Computed values

r2SCAN gives Rb$_{2}$MoI$_{4}$Br$_{2}$ (space group I4/mmm) (remark: without LO-TO splitting) a top optical phonon of 238 cm-1.